Computed values

With mBEEF, we obtain for tetragonal Au2 Nb3 (space group I4/mmm) ((001) in-plane biaxial strain of -2.4%) a density of electronic states g(E) within roughly 0.2 eV on either side of the Fermi level of 0.676 states/eV per atom, an energy relative to the unstrained structure of 19.04 meV atom⁻¹ and a mean in-plane stress σ_∥ (positive = tensile) of -7.075 GPa.
Calculations on hexagonal Ga3 Si2 Sr3 Zn1 (space group P-62m) with TM yield a density of electronic states g(E) within roughly 0.2 eV on either side of the Fermi level of 0.367 states/eV per atom.
Calculations on Y2PdAg (space group P4/mmm) (+2% biaxial strain in the (110) plane, other dimensions held) with GGA-PBEsol yield a calculated band-gap energy of 0.00 eV.
Calculations on cubic Nb1 Os1 Sb1 (space group F-43m) with HSE yield a calculated minimum direct energy gap of 2.297 eV and a hole effective mass m_h* harmonically averaged over directions of 0.488 m0.
Calculations on L12 Ni3Fe (-3% uniaxial deformation along [110], cell otherwise fixed) with r²SCAN yield a density of electronic states g(E) within roughly 0.2 eV on either side of the Fermi level of 0.575 states/eV per atom, a mean magnitude of the group velocity on the Fermi surface of 3.904 10⁵ m/s, a spin polarization near the Fermi level of -56.25 %, a maximum local spin moment of 3.171 Bohr magnetons, an energy relative to the unstrained structure of 13.06 meV atom⁻¹ and a stress along the uniaxial loading direction (positive for tension) of -13.38 GPa. As measured, unstrained Ni3Fe (Pm-3m) has an ordered moment of 3 μB (for Fe, ordered alloy, approximate value, neutron scattering).
Calculations on tetragonal Co1 Ni1 Pt2 (space group P4/mmm) with HISS (remark: doubtful) yield an average volume per atom of 13.7 Å³ per atom.
Calculations on A15 Nb3Sn (space group Pm-3n) with WC yield a density of electronic states g(E) within roughly 0.2 eV on either side of the Fermi level of 1.489 states/eV per atom.
With HSE, we obtain for rhombohedral As2 Ga3 In2 P3 (space group R3m) ((11-20) in-plane biaxial strain of +1%) a calculated minimum direct energy gap of 0.780 eV, an energy relative to the unstrained structure of 2.268 meV atom⁻¹ and a mean in-plane stress σ_∥ (positive = tensile) of 1.527 GPa.
With LDA, we obtain for rhombohedral As4 In5 Sb1 (space group R3m) (uniaxially strained by -1.5% along [11-20]) a calculated band-gap energy of 0.00 eV.
Calculations on Pt2AgAu5 (space group I4/mmm) with LAK (remark: doubtful: it includes the strain energy of another functional's geometry) yield an energy relative to the composition-weighted average of PtAg3 and PtAu3 in their Pm-3m forms of -24.74 meV atom⁻¹.
With MACE-MPA-0 (machine-learned potential), we obtain for orthorhombic Ga4 Lu2 Mn3 Ni1 (space group C222) (remark: not the ground state) a lowest optical-branch frequency at the BZ center (negative for an imaginary mode) of 46.73 cm⁻¹.
Calculations on tetragonal Ru3 Zn1 (space group I4/mmm) with HISS+SOC yield an average volume per atom of 13.2 Å³ per atom.
With r²SCAN, we obtain for triclinic As3 Hg1 Mg1 P1 Sn2 (space group P1) a crystal density of 5.461 g/cm^3, an average nearest-neighbour interatomic distance of 2.570 angstrom, a cell length a of 6.044 angstrom, a lattice constant b of 6.087 angstrom, a length of lattice vector c of 7.309 angstrom and an average distance d_avg from As to the 4 nearest atoms of 2.631 angstrom.
With GGA-PBEsol, we obtain for monoclinic Cd1 O5 Zn4 (space group C2/m) a shear modulus (VRH average) of 58.96 GPa, a Hill-averaged Young's modulus of 158.6 GPa, a Poisson's ratio (Hill) of 0.345, a longitudinal sound velocity v_l (polycrystalline) of 5.844 km s⁻¹ and an isotropic aggregate V_S of 2.846 km s⁻¹.
Calculations on BaSrF2 (space group R-3m) (+3% biaxial strain in the (0001) plane) with HSE12s yield an average volume per atom of 29.5 Å³ per atom.
Calculations on tetragonal Ca1 In1 Pd2 (space group P4/mmm) with PET-OMAD-S (machine-learned potential) yield an isotropic aggregate V_S of 1.753 km s⁻¹ and an elastic Debye temperature θ_D of 223.0 K.